At the rev-vdW-DF2//r2SCAN+rVV10 level, the reaction HF(g) → F(surface) + 1/2 H2(g) on clean Ag(100) surface after uptake of 12.0 F atoms/nm² (in-plane supercell area: 1.33 nm2) (remark: r2SCAN+rVV10 missed its lab check; a rebuilt layer, which a real surface needn't reach) shows a mean reaction energy (from zero up to this coverage) of 0.36 eV. At the DFT-r2SCAN level, a Mnᵢ center in bixbyite scandia (remark: this charge state isn't settled) shows a distance from the Mn atom to its nearest neighbour, O (charge +4) of 1.91 Å, a distance from the Mn atom to its nearest neighbour, O (charge +3) of 1.93 Å, a distance from the Mn atom to its nearest neighbour, O (charge +1) of 2.09 Å and a distance from the Mn atom to its nearest neighbour, O (charge 0) of 2.19 Å. At the DFT-r2SCAN level, an O atom (bonded to 2 In, 1 Ga and 1 Zn; 3.13 Å from the defect) at an O vacancy holding one H (charge -1; as H on metal; the missing O was bonded to 1 In, 1 Ga and 1 Zn; nearest metals Zn at 1.7 Å, Ga at 1.7 Å, In at 2.3 Å, In at 2.8 Å and Zn at 3.2 Å) in In-Ga-Zn oxide (amorphous, 2:1:3 metal atomic ratio) (remark: not checked against measurements; a learned potential made the glass; it may ionize in a larger cell; metals trap two of the electrons, and in HSE06 such forms are almost never as stable as charge +1; without the cell's charged background, about 0.2 eV higher per unit of positive charge; with the core hole its sign may differ) shows an initial-state O 1s binding-energy shift (relative to its element's mean in the defect-free film) of 0.31 eV and an initial-state O 1s binding-energy shift (relative to the same atom without the defect) of 0.00 eV. At the r2SCAN ΔSCF on r2SCAN+rVV10 geometries level, a Ti atom (in C4H13N2OTi; bonded to O and 2 N, and to O of the surface) of the adsorbed product of the step O-Ti(NMe2)3* + OH → O-Ti(NMe2)2(OH)* + NMe2 (earlier: Ti(NMe2)4 binds at O-H and loses NMe2 as HNMe2) on surface-hydroxylated anatase TiO₂(001) (4.7 OH_t/nm²) (adsorbate coverage of 0.78 per nm²) (remark: its lab check passed, but had no case like this; the real surface's full reconstruction is left out; its calibration, in a metal, may not carry over; the product may have lower forms; less sure for a transition metal in a compound) shows a core-level Ti 2p3/2 binding energy (from the vacuum level of the adsorbate-free surface, calibrated to one measured line) of 461.46 eV. At the LAK level, YMg2Cu9 (P63/mmc) (r2SCAN structure) shows a ballistic conductance per area (across the (0001) plane) of 0.767 ×10¹⁵ S/m², a ballistic conductance per area (across the (10-10) plane) of 0.426 ×10¹⁵ S/m², a ballistic conductance per area (across the (11-20) plane) of 0.439 ×10¹⁵ S/m² and a ballistic conductance per area (across the (10-11) plane) of 0.465 ×10¹⁵ S/m². According to r2SCAN+rVV10, Ag_5/m-HfO₂(-111) with 2.3 terminal OH/nm² and 2.3 bridging OH/nm² (most stable of the structures adsorbed flat) has a shortest Ag-Ag distance within the cluster of 2.65 Å, a shortest distance to a surface O atom of 2.32 Å, a net Bader charge on the cluster of 0.13 e, a net Hirshfeld spin moment on the cluster of 0.7 μB and an adhesion energy against the free cluster frozen in this shape (positive if bound) of 2.88 eV. At the DFT-HSE06 level, a regular O atom (as a self-trapping site) near the interface of amorphous HfO2 on amorphous SiO2 (2-coordinated site (all Hf) in amorphous HfO₂, 4.6 Å away from interface 2) (remark: one site in one model; the defect moves or rebonds away from this site; this method missed its lab check) shows an isotropic O-17 hyperfine coupling of the atom with the most spin (charge state +3) of -49.7 MHz. According to DFT (LDA), the P42/nmc tetragonal modification of Hf₀.₅Zr₀.₅O₂ (ε_xx = ε_yy = +3% referred to the polar phase's (101) plane, this phase's own lowest-energy orientation, one SQS realization, Hf₁₆Zr₁₆O₆₄) (remark: the same calculation in r2SCAN+rVV10 missed its lab check; the tetragonal cell is distorted, and is tetragonal only on average) has an energy relative to the polar Pca21 film of 4.7 meV per formula unit. At the r2SCAN+rVV10 level, HCOOH on bare C-type (bixbyite) In₂O₃(111) (molecular adsorption, coverage 0.56 nm⁻²) (remark: at best metastable, as a reacted form is lower in r2SCAN+rVV10; a bond of the surface opens) shows a deformation energy of the surface of 3.50 eV, a deformation energy of the adsorbate of 3.42 eV, an interaction energy of the deformed adsorbate and surface of -8.07 eV, a nonlocal dispersion term of the adsorption energy of -0.24 eV, a zero-point energy change on adsorption of 0.07 eV and a highest harmonic wavenumber of the adsorbate of 3782 cm-1. At the DFT-r2SCAN level, H-decorated O vacancy near the interface of amorphous HfO₂ on amorphous InGaZnO₄ (at a depth of 1.1 Å in amorphous HfO₂ from interface 1) (remark: one site in one model; one charge is only metastable; the passivant doesn't stay bonded at the defect; includes a wider rearrangement of the stack; its depth differs with its charge; the same calculation in HSE06 missed its lab check) shows a transition level above valence band of amorphous InGaZnO4 (+3/+2) of 4.81 eV. At the DFT-r2SCAN level, Au diffusion along the Σ5(310)[001] STGB in fcc Rh (remark: this method missed its lab check; may depend on the cell's width) shows an activation energy including any defect formation (along [001]) of 1.97 eV, an activation energy including any defect formation (along [1-30]) of 2.11 eV, an activation energy in the easiest direction minus the bulk's of -1.47 eV and an activation energy in the easiest direction minus the bulk's, plus the segregation energy of -2.11 eV. According to r2SCAN on HSE06 geometries, Pd on Al's site in wurtzite AlN (P63mc) (charge +1, spin 1, about C3v symmetry, nucleus: Al with 4 N at 1.88 to 1.98 Å, 4.82 Å from the atom with the most spin) has a quadrupole coupling eQVzz/h of ²⁷Al of 7.00 MHz and a net spin on the atom (in its Voronoi cell) of 0.000 electrons. According to r2SCAN-D4/SMD//B3LYP-D4, the aqueous cleavage of the Si-O bond of SiF3-OAl(OH)3⁻ (a cluster model of a silicate of Al) by acid hydrolysis with H3O⁺ (3 additional explicit water molecules, 1 M etchant, associative mechanism) (remark: this method missed its lab check; the change with temperature is unreliable; the metal has fewer neighbors than in many solids, so may react far more easily than its film; the metal may hold too few waters; forms with a further bridge, which can be much lower, were left out) has a log10 of the Eyring rate per bond in s⁻¹ (80 °C, 1 mol/L of etchant) of 6.4 and a log10 of the Eyring rate per bond in s⁻¹ (160 °C, 1 mol/L of etchant) of 7.0. According to DFT-r2SCAN, a PKA on the Ga sublattice of gallium(III) nitride (P6₃mc) (wz, primary knock-on atom with 4 N neighbours, 192 atoms, T = 0 K, launched along [-0.7 1 -0.3 0.12], 50° off a bond, passing 0.8 Å from the Ga atom 3.1 Å downrange, one run at E_PKA = 35.7 eV) (remark: not checked against measurements) has an energy stored in the relaxed damage of 11.76 eV. According to CCSD(T)//ωB97X-D3(BJ), the gas-phase dissociative ionization e⁻ + ZnMe(tBu) → ZnMe + tBu⁺ + 2 e⁻ (remark: not checked against measurements) has a thermochemical threshold energy at 0 K of 9.60 eV. At the HSE06 on r2SCAN geometries level, a Zn atom (bonded to 4 O; 2.41 Å from the defect) at interstitial H (charge +1; as a hydroxyl; nearest metals Zn at 2.4 Å, In at 2.5 Å, In at 2.6 Å, In at 2.7 Å and Zn at 2.8 Å) in amorphous In-Zn oxide (In:Zn = 2:1) (remark: such values missed their lab check; a learned potential made the glass) shows a quadrupole coupling C_Q of ⁶⁷Zn of 21.2 MHz. At the r2SCAN+rVV10 level, the reaction Ga* + 3 F* + NH3(g) → Ga vacancy + GaF2(NH2)(g) + HF(g) at a top Ga atom (originally bonded to 5 F) on 5-fold site on the GaF₃(01-12) surface (in-plane supercell area: 2.01 nm2) (remark: this method missed its lab check on which materials etch) shows an overall reaction energy per atom removed of 5.02 eV. At the rev-vdW-DF2 level, the band of the bend of CH bonded to two C and Ir (the highest in wavenumber of 5 such; 3 modes per cell) at the reacting site after the step O-H* + Ir(MeCp)(chd) → O-Ir(chd)* + MeCpH (chd = 1,3-cyclohexadiene) on α-cristobalite SiO₂(101) with a single-silanol density of 4.9 nm⁻² (slab model with a cell area of 1.6 nm²) (remark: not checked against measurements; the product may have lower forms) shows an infrared intensity (per cell, field normal to the surface) of 3.2 km/mol. At the PBEsol on HSE06 geometries level, Al on C's site next to interstitial C in C (Fd-3m) (charge -2, spin 1/2, about Cs symmetry, nucleus: C with 3 C at 1.40 to 1.43 Å and 1 Al at 1.80 Å, 1.4 Å from the atom with the most spin) shows an isotropic ¹³C hyperfine coupling a of -19.4 MHz, an axial ¹³C hyperfine coupling b (A∥ = a + 2b) of -1.70 MHz and a net spin on the atom (in its Voronoi cell) of 0.006 electrons. According to LAK on r2SCAN geometries, an In atom (with a share of the trapped electrons; neighbours O at 2.20, 2.31, 2.38 and 2.39 Å; nearest metal Zn at 2.74 Å; 3.99 Å from the defect) at interstitial H (charge -1; as a hydroxyl; nearest metals Zn at 2.5 Å, Ga at 2.5 Å, Ga at 2.6 Å, Zn at 2.9 Å and Ga at 3.1 Å) in In-Ga-Zn oxide (amorphous, 1:2:1 metal atomic ratio) (remark: such values missed their lab check, which had only other elements; a learned potential made the glass; it may ionize in a larger cell; metals trap two of the electrons, and in HSE06 such forms are almost never as stable as charge +1; includes a lasting rearrangement of the glass; the sign means little, as η is near 1) has a quadrupole coupling C_Q of ¹¹⁵In of -206 MHz and a field-gradient asymmetry η of 0.97. At the RPBE//rev-vdW-DF2 level, the reaction SiH2I2* → SiHI2* + H* on Si-terminated tetragonal MoSi2(112) precovered with 3.6 (Cp) per nm² (1.65 nm² cell) (remark: the layer rearranges into a higher form than its reference, and a lower one may exist; the search may have missed a lower arrangement of the layer; the barrier may be too low, as DFT didn't follow the whole path) shows a reverse activation barrier from the separately adsorbed products of 0.94 eV and an energy of the transition state relative to the gas-phase reactant of 2.32 eV. According to DFT-r2SCAN, lattice diffusion of Nb in Mo (remark: this method missed its lab check) has a migration barrier of the pair of substitutional Nb and a vacancy on Mo sites of 1.39 eV. According to PBEsol ΔSCF on r2SCAN+rVV10 geometries, a Cu atom (in C5H7CuO2; bonded to 2 O, and to 2 W of the surface) of the adsorbed product of the step Cu(acac)2 → Cu(acac)* + acac* on bare W(110) (coverage 0.88 per nm²) (remark: its lab check passed, but had no case like this; its calibration, in a metal, may not carry over; the product may have lower forms; less sure for a transition metal in a compound) has a core-level Cu 2p3/2 binding energy (from the Fermi level, calibrated to one measured line) of 932.52 eV. According to transition-state theory with Eckart tunneling on r2SCAN-D4//ωB97X-D3(BJ), the gas-phase abstraction pathway from Al(C₂H₅)₃ + CF₃ to Al(C₂H₄)(C₂H₅)₂ + CHF₃ has a log10 of the rate constant in cm³ molecule⁻¹ s⁻¹ (100 °C, high-pressure limit) of -14.5, a log10 of the rate constant in cm³ molecule⁻¹ s⁻¹ (200 °C, high-pressure limit) of -14.5, a log10 of the rate constant in cm³ molecule⁻¹ s⁻¹ (300 °C, high-pressure limit) of -14.5 and a log10 of the rate constant in cm³ molecule⁻¹ s⁻¹ (400 °C, high-pressure limit) of -14.4. According to r2SCAN on HSE06 geometries, the F_C–Ti_Si complex in 4H-silicon carbide (P6₃mc) (4H polytype, charge 0, spin 1/2, on the hexagonal site of Si and the quasi-cubic site of C, about Cs symmetry, nucleus: Si with 4 C at 1.88 to 1.90 Å, 5.21 Å from the atom with the most spin, mean of 2 alike) has a net spin on the atom (in its Voronoi cell) of 0.013 electrons. According to PBEsol on r2SCAN geometries, iridium diffusion by exchange with a vacancy in ruthenium aluminide (Pm-3m) (occupying the Ru lattice site, associated with a missing Ru atom) (remark: not checked against measurements; activation energies built on it missed their lab check) has a migration barrier (in all three dimensions) of 2.73 eV and a top of the highest hop in which the guest moves (above the lowest guest-vacancy pair) of 2.73 eV. At the r2SCAN+rVV10 level, the band of the Mo-O stretch of O bonded to Mo and Si (one mode per cell) at the reacting site after the step MoO2Cl2 → MoO2Cl* + Cl* on bare Si(100), with buckled dimers (p(2×2)) (1.2 nm² cell) (remark: the product may have lower forms) shows a harmonic wavenumber of 598 cm-1. At the PBE0-D3(BJ)//ωB97X-D3(BJ) level, the gas-phase dissociative ionization e⁻ + ScEt3 → ScEt2⁺ (rearranged) + C2H5 + 2 e⁻ (remark: not checked against measurements) shows a thermochemical threshold energy at 0 K of 8.03 eV. At the RPBE ΔSCF on r2SCAN+rVV10 geometries level, a Se atom (bonded to 2 H, and to Ti of the surface) of intact adsorbed H2Se on clean (100) surface of TiN (adsorbate coverage of 0.86 per nm²) (remark: not checked against measurements) shows a core-level Se 3d5/2 binding-energy shift (relative to Se bonded to 2 H in gaseous H2Se, after adding the adsorbate-free surface's work function) of -3.04 eV. At the RPBE ΔSCF on r2SCAN+rVV10 geometries level, a Ti atom (bonded to 4 O) of intact adsorbed Ti(OiPr)4 on clean Ir(111) surface (adsorbate coverage of 0.63 per nm²) (remark: its lab check passed, but had no case like this; its calibration, in a metal, may not carry over; less sure for a transition metal in a compound) shows a core-level Ti 2p3/2 binding energy (from the Fermi level, calibrated to one measured line) of 456.01 eV. At the one-shot HSE06 on r2SCAN+rVV10 orbitals and geometries level, an unsupported (101) nanosheet comprising 8 cationic layers of orthorhombic Pca21-Hf₀.₅Zr₀.₅O₂ (alternating hafnium and zirconium planes, polar along c, oxygen atoms added in peroxide form, 3 for every 37 Å² of each face) (remark: this method missed its lab check; the k-mesh can miss a band edge) shows an ionisation energy (from the bulk band edge, polarization's positive face) of 7.94 eV and an ionisation energy (from the bulk band edge, polarization's negative face) of 9.85 eV. According to DFT-r2SCAN, an O atom (bonded to 1 In and 2 Ga; 2.77 Å from the defect) at interstitial H (charge -1; as H on metal; nearest metals Ga at 1.6 Å, In at 1.9 Å, Ga at 2.9 Å, Ga at 3.3 Å and In at 3.6 Å) in amorphous In-Ga oxide (In:Ga = 1:2) (remark: not checked against measurements; a learned potential made the glass; usually not the lowest form at this charge; without the cell's charged background, about 0.2 eV higher per unit of positive charge; with the core hole its sign may differ) has an initial-state O 1s binding-energy shift (relative to its element's mean in the defect-free film) of 0.35 eV and an initial-state O 1s binding-energy shift (relative to the same atom without the defect) of 0.13 eV.